Calculated properties

Crystal  Symmetry  System  Method  Remark  Result  measured
GeTe2  I-42d  (101) surface  DFT (r2SCAN)  may be polar  surface energy 0.4 J/m2  -
D022 Ni$_3$Nb  -  -  DFT (r2SCAN)  -  product of λ and the phonons' mean square energy in r2SCAN 95 meV²; logarithmic mean energy of the phonons that couple in r2SCAN 21.2 meV; depairing current density without defects 0.00 MA/cm²  -
Al$_8$CoZr$_2$  P4/mmm, tetragonal  (1 1 2)-oriented surface, no spin  DFT (r2SCAN)  -  work function 4.3 eV  -
GaInS$_3$  P6$_1$, hexagonal  -  r²SCAN+rVV10  -  energy of formation -0.8 eV/atom  -
Ga$_3$Ca$_5$  I4/mcm, tetragonal  -  DFT (r2SCAN)  -  shear modulus 18 GPa; Young's modulus 47 GPa  -
Li3Ag6In  P21/m  -  r²SCAN, from the Fermi surface  -  mean plasma frequency 5.30 eV  -
Mn$_7$F$_{16}$  C2/m, monoclinic  (0 0 1)-oriented surface  DFT (r2SCAN)  -  surface energy 0.2 J/m2  -
Y$_2$CSe  R$\bar{3}$m, rhombohedral  -  rev-vdW-DF2  -  volume 20 Å³/atom  -
GaPd$_2$Ca$_2$  C2/c, monoclinic  -  DFT (r2SCAN)  -  net moment 0.0 μB/atom  -
Al$_4$Sb$_3$P  I$\bar{4}$2m, tetragonal  -  r²SCAN+rVV10  -  density 3.92 g/cm³; energy above competing phases 31 meV/atom; cohesive energy 3.69 eV/atom  -
rhombohedral bismuth iron oxide  -  -  r²SCAN with the gap of HSE06, with independent particles  -  film's extinction coefficient k at 248 nm 0.90; film's refractive index n at 248 nm 3.07  -
Mg2ZnSeS2  Cmc21  -  r²SCAN+rVV10  -  computed band gap 3.4 eV  -
RuRh4  R-3m  (01-18) surface  DFT (r2SCAN)  -  surface energy 2.5 J/m2  -
Cu3Au-type Pd$_3$Mn  -  -  Meep, on r²SCAN  -  wire-grid extinction ratio at 365 nm 27.9 dB; wire-grid transmittance at 365 nm 67 %  -
strontium pyroniobate (Sr$_2$Nb$_2$O$_7$)  C2/m, monoclinic  -  DFT (r2SCAN)  -  static permittivity 13  Sr2Nb2O7 (Cmc21): static permittivity = 48 (at 10 kHz)
Sn$_2$Cu$_2$Ba  C2/m, monoclinic  (1 0 0)-oriented surface  r²SCAN+rVV10  -  surface energy 0.8 J/m2  -
Sc2TiO5  Cmc21  -  Boltzmann equation in r²SCAN  -  share of the lattice thermal conductivity that is tunnelling between modes at 300 K by the Boltzmann equation in r2SCAN 7.20 %; ratio of the best direction's lattice thermal conductivity to the worst's at 300 K by the Boltzmann equation in r2SCAN 1.22; lattice thermal conductivity in its worst direction at 300 K by the Boltzmann equation in r2SCAN 7.71 W/(m K); mean width of the phonons, as a share of their frequency, at 300 K by the Boltzmann equation in r2SCAN 2.26 %; mean lattice thermal conductivity in r2SCAN at 300 K 8.81 W/(m K)  -
TaZrN  P4/nmm, tetragonal  -  DFT (r2SCAN)  -  shear modulus 111 GPa; Young's modulus 285 GPa  -
dicobalt silicide (Co$_2$Si)  Pnma, orthorhombic  -  r²SCAN+rVV10  -  largest atomic moment 1.06 μB; magnetisation 0.57 T; size of the spin polarisation at Fermi level 26 %; lead of parallel spins over the best other order 16 meV per magnetic atom  -
Be$_2$Co$_3$Tm  P6/mmm, hexagonal  -  DFT (r2SCAN)  4f moments left out  net moment 0.6 μB/atom  -
NbTlB$_2$O$_6$  Pna2$_1$, orthorhombic  -  DD-r²SCANH with spin-orbit coupling  -  excess of the least direct gap over the band gap by DD-r2SCANH 0.06 eV  -
SrRu2  Fd-3m  start: r²SCAN  G0W0 from r²SCAN  -  lifetime of electrons at 2 eV by G0W0 3.8 fs; inelastic mean free path of electrons at 2 eV by G0W0 1.4 nm; lifetime of holes at 2 eV by G0W0 2.5 fs; inelastic mean free path of holes at 2 eV by G0W0 0.7 nm; inelastic mean free path of electrons at 5 eV by G0W0 0.6 nm  -
1:2 ordered perovskite barium zinc tantalum oxide  -  -  DFT (r2SCAN)  -  density 7.92 g/cm³; energy above competing phases -45 meV/atom; cohesive energy 6.38 eV/atom  density = 7.944 g/cm³ (perovskite, theoretical density from lattice constants)
SnSe3  P21/m  -  optB86b-vdW  -  energy of formation -0.2 eV/atom  -
CrVO4-type InPO4  Cmcm  (112) surface  DFT (r2SCAN)  -  surface energy 0.7 J/m2  -
MnTl$_2$Cl$_4$  P2$_1$/m, monoclinic  -  r²SCAN+rVV10  -  largest atomic moment 4.19 μB; magnetisation 0.00 T; lead of parallel spins over the best other order -2 meV per magnetic atom  -
Hf3Ge2  P4/mbm  -  isotropic Eliashberg theory in r²SCAN  -  superconducting temperature by isotropic Eliashberg theory in r2SCAN 0.8 K  -
Ir$_5$NiMg$_2$B$_2$  P4/mbm, tetragonal  -  DFT (r2SCAN)  -  energy of formation -0.4 eV/atom  -
TiCd  P4/nmm  start: PBEsol  G0W0 from PBEsol  -  lifetime of electrons at 2 eV by G0W0 from PBEsol 3.8 fs; inelastic mean free path of electrons at 2 eV by G0W0 from PBEsol 1.1 nm; lifetime of holes at 2 eV by G0W0 from PBEsol 3.4 fs; inelastic mean free path of holes at 2 eV by G0W0 from PBEsol 1.4 nm; inelastic mean free path of electrons at 5 eV by G0W0 from PBEsol 0.9 nm  -
ZnAg$_2$SiTe$_4$  I$\bar{4}$2m, tetragonal  -  perturbation theory (r²SCAN)  -  electronic permittivity, as AMSET was given it 9.7  -
Ti$_3$Sc$_4$O$_{12}$  P$\bar{1}$, triclinic  -  hybrid DFT (HSE06)  -  computed band gap 4.5 eV  -
AlGa$_3$La$_3$  Imm2, orthorhombic  -  r²SCAN+rVV10  -  bulk modulus 56 GPa  -